r2SCAN+rVV10 run on Fm-3m SrSe(100) on I-4m2 KGa3(112) finished: work of separation = 0.473 J/m², shortest distance across = 2.68 Å, interface dipole = -0.226 eV